Computed values

Calculations on the initial uptake of tricarbonyl(trimethylenemethane)ruthenium after the inhibitor acetic acid (100 Pa; a full layer wherever it stays) on clean Ru(0001) vs. amorphous TiO2 with 4.1 OH/nm² (precursor pressure at the surface 10 Pa) with transition-state theory on optB88-vdW//r2SCAN+rVV10 (no better than guessing on published processes) (remark: r2SCAN+rVV10 missed its lab check on sticking probabilities; first steps on ideal surfaces, not a film's selectivity; one patch of a glass that a learned potential made; this approach missed its lab check on selectivity; uptake on Ru(0001) is rough; uptake on TiO2 may be too high) yield a log10 of the uptake rate ratio of Ru(0001) to TiO2 at 150 °C of -10.1, a log10 of the uptake rate ratio of Ru(0001) to TiO2 at 250 °C of -8.3 and a log10 of the uptake rate ratio of Ru(0001) to TiO2 at 350 °C of -7.0.